DFT results

Cu2Te2Se in C2/m, no. 12, keeping the Ag2Te2Se lattice / PET-MAD-S 1.6 (machine-learned potential) (remark: without LO-TO splitting) / highest zone-center phonon frequency: 116 cm-1
TaMoN in P4/nmm, no. 129 / PBEsol (remark: without LO-TO splitting) / highest zone-center phonon frequency: 601 cm-1
SrPdSb in P-6m2, no. 187, +1% axial strain in the [1-100] direction / rev-vdW-DF2 (remark: without LO-TO splitting) / highest zone-center phonon frequency: 185 cm-1
ordered GaP0.25As0.5Sb0.25 in I-4, no. 82, -2% axial strain in the [110] direction / GFN1-xTB (tight binding) (remark: without LO-TO splitting) / highest zone-center phonon frequency: 302 cm-1
MnFe2Co3 in P4/mmm, no. 123 / MACE-MPA-0 (machine-learned potential) (remark: without LO-TO splitting) / highest zone-center phonon frequency: 258 cm-1
AgScO2 in R-3m, no. 166 / PBEsol (remark: without LO-TO splitting) / highest zone-center phonon frequency: 562 cm-1
Y2CuGe in Amm2, no. 38 / r2SCAN (remark: without LO-TO splitting) / highest zone-center phonon frequency: 194 cm-1
HfZr4Ag in P4/mmm / PBEsol (remark: without LO-TO splitting) / highest zone-center phonon frequency: 185 cm-1